Computed values

Q: What does r²SCAN give for the (11-20) surface of LiGdTe2 in P3m1?
A: The γ_surf is 0.51 J m-2.

Q: What does r²SCAN give for a (213̄1)-oriented K₃AuS₂ surface in R3̄c (remark: may be polar)?
A: The γ_surf is 0.36 J m-2.